{"compound": "Cu₃In₂AlO₆", "space_group": "C2/m", "method": "HSE", "conduction-band effective mass [mₑ]": 0.51}
{"compound": "Li₂Au₂SnPbO₄", "space_group": "C2", "method": "GGA-PBEsol", "conduction-band effective mass [mₑ]": 0.38}
{"compound": "CuIn4AlS8", "space_group": "P-42m", "method": "TASK", "conduction-band effective mass [mₑ]": 0.28}
{"compound": "BiSb₃P₄Se₄", "space_group": "P1", "method": "r²SCAN+D3(BJ)", "conduction-band effective mass [mₑ]": 0.38}
{"compound": "Sr₂Y₂LiAgSe₆", "space_group": "Amm2", "method": "GGA-PBEsol", "conduction-band effective mass [mₑ]": 0.60}
{"compound": "PbTi₂SnO₆", "space_group": "Amm2", "method": "r²SCAN", "remark": "doubtful", "conduction-band effective mass [mₑ]": 1.32}
{"compound": "NaLiPdF6", "space_group": "P312", "method": "r²SCAN", "remark": "doubtful", "conduction-band effective mass [mₑ]": 4.38}
{"compound": "AgInSnTe₂Se₂", "space_group": "P1", "method": "PBEsol+D3(BJ)", "conduction-band effective mass [mₑ]": 0.09}
{"compound": "RbRhSe₂", "space_group": "R3̄m", "method": "r²SCAN-L", "conduction-band effective mass [mₑ]": 0.34}
{"compound": "SrCa2P2", "space_group": "P-3m1", "method": "TASK", "conduction-band effective mass [mₑ]": 0.84}
{"compound": "Sr₂ThCu₂S₅", "space_group": "C2/m", "method": "GGA-PBEsol", "conduction-band effective mass [mₑ]": 0.50}
{"compound": "Sr₄PBiO", "space_group": "I4mm", "method": "mBJ", "conduction-band effective mass [mₑ]": 0.31}